Simulation summary

According to r2SCAN, NiTi₄Hf (space group #123) has a R at λ = 450 nm of 45 %, a R at λ = 550 nm of 54 %, a R at λ = 633 nm of 61 % and a R at λ = 650 nm of 62 %.
According to r2SCAN, Bi₃In₁₂Ag (space group #123) has a R at λ = 450 nm of 80 %, a R at λ = 550 nm of 81 %, a R at λ = 633 nm of 83 % and a R at λ = 650 nm of 83 %.
According to r2SCAN, Ga₂ZnAgBa (space group #119) has a R at λ = 450 nm of 58 %, a R at λ = 550 nm of 58 %, a R at λ = 633 nm of 57 % and a R at λ = 650 nm of 57 %.
At the r2SCAN+U level, NaNiC₂O₆ (space group #148) shows a R at λ = 450 nm of 8 %, a R at λ = 550 nm of 5 %, a R at λ = 633 nm of 6 % and a R at λ = 650 nm of 6 %.
At the r2SCAN level, Al₂CuW (space group #65) shows a R at λ = 450 nm of 47 %, a R at λ = 550 nm of 49 %, a R at λ = 633 nm of 48 % and a R at λ = 650 nm of 49 %.
According to r2SCAN, Y4AuS2 (space group Cmcm) has a R at λ = 450 nm of 34 %, a R at λ = 550 nm of 37 %, a R at λ = 633 nm of 44 % and a R at λ = 650 nm of 47 %.
According to r2SCAN, ZnTi₆Sb₂ (space group #189) has a R at λ = 450 nm of 50 %, a R at λ = 550 nm of 48 %, a R at λ = 633 nm of 55 % and a R at λ = 650 nm of 56 %.
At the r2SCAN level, TiHf₂Mg (space group #123) shows a R at λ = 450 nm of 58 %, a R at λ = 550 nm of 61 %, a R at λ = 633 nm of 60 % and a R at λ = 650 nm of 62 %.
According to r2SCAN, SnAgZrMg (space group #47) has a R at λ = 450 nm of 47 %, a R at λ = 550 nm of 47 %, a R at λ = 633 nm of 48 % and a R at λ = 650 nm of 49 %.
According to r2SCAN, TaHfLaN₃ (space group #11) has a R at λ = 450 nm of 34 %, a R at λ = 550 nm of 35 %, a R at λ = 633 nm of 36 % and a R at λ = 650 nm of 37 %.
According to r2SCAN, MnYC₂ (space group #194) has a R at λ = 450 nm of 35 %, a R at λ = 550 nm of 30 %, a R at λ = 633 nm of 32 % and a R at λ = 650 nm of 33 %.
According to r2SCAN, Ga₅RhNi₄ (space group #123) has a R at λ = 450 nm of 43 %, a R at λ = 550 nm of 43 %, a R at λ = 633 nm of 43 % and a R at λ = 650 nm of 43 %.
According to r2SCAN, CuNiSr₂Ge₄ (space group #38) has a R at λ = 450 nm of 43 %, a R at λ = 550 nm of 39 %, a R at λ = 633 nm of 46 % and a R at λ = 650 nm of 45 %.
At the r2SCAN level, MgY₂C (space group #194) shows a R at λ = 450 nm of 35 %, a R at λ = 550 nm of 45 %, a R at λ = 633 nm of 50 % and a R at λ = 650 nm of 50 %.
At the r2SCAN level, AlGa₄La (space group #63) shows a R at λ = 450 nm of 67 %, a R at λ = 550 nm of 72 %, a R at λ = 633 nm of 74 % and a R at λ = 650 nm of 75 %.
At the r2SCAN level, Rh₃Mg₉La (space group #12) shows a R at λ = 450 nm of 59 %, a R at λ = 550 nm of 58 %, a R at λ = 633 nm of 62 % and a R at λ = 650 nm of 63 %.
At the r2SCAN level, Au₅La₄Sr (space group #123) shows a R at λ = 450 nm of 41 %, a R at λ = 550 nm of 66 %, a R at λ = 633 nm of 60 % and a R at λ = 650 nm of 58 %.
According to r2SCAN, ScAl2Ge2 (space group P-3m1) has a R at λ = 450 nm of 48 %, a R at λ = 550 nm of 48 %, a R at λ = 633 nm of 50 % and a R at λ = 650 nm of 50 %.
According to r2SCAN, MgZr5Zn6 (space group Immm) has a R at λ = 450 nm of 53 %, a R at λ = 550 nm of 54 %, a R at λ = 633 nm of 55 % and a R at λ = 650 nm of 56 %.
At the r2SCAN level, PtZn2 (space group Immm) shows a R at λ = 450 nm of 45 %, a R at λ = 550 nm of 61 %, a R at λ = 633 nm of 65 % and a R at λ = 650 nm of 66 %.
At the r2SCAN level, Zn₂AuPt (space group #25) shows a R at λ = 450 nm of 57 %, a R at λ = 550 nm of 61 %, a R at λ = 633 nm of 68 % and a R at λ = 650 nm of 70 %.
At the r2SCAN level, InAu₂Th (space group #225) shows a R at λ = 450 nm of 39 %, a R at λ = 550 nm of 47 %, a R at λ = 633 nm of 69 % and a R at λ = 650 nm of 72 %.
At the r2SCAN level, Sc2CuGa (space group Fm-3m) shows a R at λ = 450 nm of 40 %, a R at λ = 550 nm of 47 %, a R at λ = 633 nm of 47 % and a R at λ = 650 nm of 49 %.
At the r2SCAN level, WVNb (space group #129) shows a R at λ = 450 nm of 56 %, a R at λ = 550 nm of 60 %, a R at λ = 633 nm of 61 % and a R at λ = 650 nm of 61 %.